Crystal  Case  Theory  Remark  s-orbital spin population in the atom's PAW sphere [electrons]  p spin population ρp inside the atom's PAW sphere [electrons]  nd↑ − nd↓ in the atom's PAW sphere [electrons]
amorphous GaZnO_x (Ga/Zn = 5/1)  Ga atom (neighbours O at 1.87, 1.88 and 1.90 Å; nearest metal Ga at 2.86 Å; 1.7 Å from the defect) with the most spin in its sphere at an O vacancy with one H 2.9 Å away (charge 0; as H on metal; the missing O was bonded to 3 Ga; the metals nearest to the vacant site are Ga at 1.7 Å, Ga at 1.8 Å, Ga at 2.2 Å, Ga at 3.4 Å and Ga at 3.4 Å)  r²SCAN  a learned potential made the glass; this form is never the stable one in HSE06  0.121  0.108  0.011
a-InGaZnO (In:Ga:Zn = 1:1:2)  In atom (neighbours O at 2.09, 2.12, 2.14, 2.16 and 2.37 Å; nearest metal Ga at 3.08 Å; 4.77 Å from the defect) at an O vacancy with one H 4.7 Å away (charge 0; as H on metal; the missing O was bonded to 1 In and 2 Zn; the metals nearest to the vacant site are In at 1.6 Å, Zn at 2.2 Å, Zn at 2.4 Å, Zn at 3.1 Å and Ga at 3.4 Å)  r²SCAN  a learned potential made the glass; it may ionize in a larger cell; this form is never the stable one in HSE06  0.010  0.004  0.001